Simulation summary

Crystal  Space group  Case  Theory  Result
RhLa₃O₆ (101̄1)  R3̄  outermost layer half a layer of Rh, subsurface 2 O  DFT-r2SCAN  outward shift δz of outer Rh atoms with respect to mid-slab -0.70 Å
m-zirconia  -  Sc_Zr-C_O  PBE0  pair binding energy (positive = bound) for C_O²⁺ + Sc_Zr⁻ ⇌ (C_O-Sc_Zr)⁺ 0.89 eV; pair binding energy (positive = bound) for C_O²⁻ + Sc_Zr⁻ ⇌ (C_O-Sc_Zr)³⁻ -0.67 eV
Cr5B3  I4/mcm  (101) surface, ending in half a plane of B over Cr, B and Cr  DFT-r2SCAN  surface energy σ 3.79 J/m^2
SrPdF4  I4/mcm  (101) surface, ending in F over Pd, from the bulk band edges  DFT-r2SCAN  ionization potential 6.54 eV